Computed values

Formula, System, Method, Remark, Result
oxygen dangling bond (two aluminum neighbors) with added hydrogen close to the interface of amorphous Al2O3 on single-layer MoS2, 2.1 Å into the amorphous Al2O3 from interface 2, HISS, one site in one model; a lower structure may be missing; not checked against measurements, passivation reaction energy (negative if exothermic) exchanging atoms with H2 molecules (Fermi level at mid-gap of monolayer MoS2) -2.54 eV
aluminum on the zinc site with added hydrogen near the interface of a-HfO2 on a-InGaZn4O7, 6.8 Å into the amorphous InGaZn4O7 from interface 1, HISS, one site in one model; not checked against measurements, "passivation reaction energy at the midgap Fermi level of amorphous InGaZn4O7, chemical potential set by H2 molecules (negative if exothermic) -1.31 eV"
B on Si's site with added H near the interface of amorphous SiO2 on amorphous InGaZnO4 (model 2), 3.0 Å into the amorphous SiO2 from interface 1, HISS, one site in one model; includes a wider rearrangement of the stack; not checked against measurements, "passivation reaction energy at the midgap Fermi level of amorphous InGaZnO4, chemical potential set by H2 molecules (negative if exothermic) -2.84 eV"
Si on Zn's site with added H near the interface of amorphous Al2O3 on amorphous InGaZn4O7, 2.6 Å into the amorphous InGaZn4O7 from interface 1, HSE06, one site in one model; includes a wider rearrangement of the stack; not checked against measurements, "passivation reaction energy at the midgap Fermi level of amorphous InGaZn4O7, chemical potential set by H2 molecules (negative if exothermic) -1.17 eV"
O vacancy with 2 added H atoms near the amorphous Al2O3/amorphous InGaZnO4 interface, 6.6 Å into the amorphous InGaZnO4 from interface 2, HSE06, one site in one model; a lower structure may be missing; the passivant doesn't stay bonded at the defect; a nearby site is lower; a lower state of another sort isn't counted; an unsure charge correction; not checked against measurements, "passivation reaction energy at the midgap Fermi level of amorphous InGaZnO4, chemical potential set by H2 molecules (negative if exothermic) -3.57 eV"
extra H atom at the dangling bond of a Si atom bound to three C atoms near the interface in model 3 of SiO2 on the (0001) and (000-1) faces of 4H-SiC, "0.7 Å into the 4H-SiC from interface 1, the Si face, (0001), of 4H-SiC against SiO2", HSE06, one site in one model; a lower structure may be missing; this method missed its lab check, "reaction energy ΔE for passivation with H2 molecules as the atom reservoir (ΔE < 0 if exothermic, E_F at midgap in 4H-SiC) -1.61 eV"
Si dangling bond (backed by three O) with added H near the interface of nitrided SiO2 on Si0.75Ge0.25(110) strained to Si, 6.1 Å into the amorphous SiO2 from interface 1, r2SCAN, one site in one model; a lower structure may be missing; the same calculation in HSE06 missed its lab check, "energy change upon passivation, with atoms supplied by or released as H2 molecules and the Fermi energy at the center of the Si0.75Ge0.25 bandgap (negative when exothermic) -1.88 eV"
aluminum on the indium site with added hydrogen near the interface of a-Al2O3 on a-In3GaZn2O8, 0.1 Å into the amorphous Al2O3 from interface 1, r2SCAN, one site in one model; includes a wider rearrangement of the stack; not checked against measurements, "passivation reaction energy at the midgap Fermi level of amorphous In3GaZn2O8, chemical potential set by H2 molecules (negative if exothermic) -1.78 eV"